Formula & System & Method & Remark & E$_B$(F 1s) (adsorbate-free surface E$_{vac}$ = 0, calibrated to one experimental line) [eV] \\
\hline
amorphous HfO$_2$ bearing 6.7 fluorine atoms per square nanometer & surface F atom (bonded to Hf, and to Hf of the adsorbate; 2.1 Å below the adsorbate-free surface's top heavy atom; one of 2 alike) beside intact adsorbed HfCl4, surface coverage 0.84 nm⁻² & r2SCAN ΔSCF on r2SCAN+rVV10 geometries & its lab check passed, but had no case like this; one small patch, and a learned potential made the glass; the surface is metastable, as it has a lower form; a bond of the surface opens & 691.00 \\